First-principles data

Y6RhAu5 (Immm) / r²SCAN / width of hyperbolic range 0.00 eV / mean interband ε2 from 800 to 2500 nm 23